DFT results

At the r2SCAN level, the recoil ejection of Cl from the surface of initially bare TiN(100), then modified (added Cl: 8.4 per nm²) (kick along the outward normal to the Cl atom, which has 1 Cl-Ti bond to the surface and is outermost, 0.71 nm² cell at 0 K) (remark: not checked against measurements) shows an energy to remove a neutral Cl atom to infinity without relaxation of 3.58 eV. According to r2SCAN + a Boltzmann-Landauer line model, a polycrystalline hcp Ru interconnect line with no liner (trench twice as deep as wide, 295 K, diffuse walls, grains as long as the conductor is wide) (remark: not checked against measurements; some of the line model's inputs missed their lab checks; the functionals differ widely on the bulk resistivity; the grain boundaries' resistance may not be converged) has a resistivity added by grain-boundary scattering (10 nm wide trench) of 7.18 μΩ cm and a resistivity added by grain-boundary scattering (20 nm wide trench) of 3.59 μΩ cm.